Calculations on orthorhombic Ni₈InAu₃Zn₄ in Immm, orthorhombic with r²SCAN (remark: doubtful: the cell and its end members may not have kept one structure) yield a mixing enthalpy with respect to I4/mmm Ni₂AuZn and I4/mmm Ni₂InZn of -6.588 meV atom⁻¹.

With GGA-PBEsol, we obtain for orthorhombic Ni₈In₃AuZn₄ in Immm, orthorhombic (remark: doubtful: the cell and its end members may not have kept one structure) a mixing enthalpy with respect to I4/mmm Ni₂AuZn and I4/mmm Ni₂InZn of 0.074 meV atom⁻¹.